DFT results

bare W(110) versus amorphous SiO2 with 4.1 OH per nm², initial uptake of (cyclopentadienyl)tris(dimethylamido)hafnium after the inhibitor 1-hexyne (100 Pa; a layer with a one-molecule gap in each cell wherever it stays), precursor at 10 Pa by transition-state theory on optB88-vdW//r²SCAN+rVV10 (no better than guessing on published processes) (remark: r2SCAN+rVV10 missed its lab check on sticking probabilities; first steps on ideal surfaces, not a film's selectivity; one patch of a glass that a learned potential made; the slab has a lower form; this approach missed its lab check on selectivity; uptake on W(110) is rough) => decadic logarithm of the uptake rate ratio r(W(110))/r(SiO$_2$) at 150 °C -31.7, decadic logarithm of the uptake rate ratio r(W(110))/r(SiO$_2$) at 250 °C -27.7, decadic logarithm of the uptake rate ratio r(W(110))/r(SiO$_2$) at 350 °C -25.0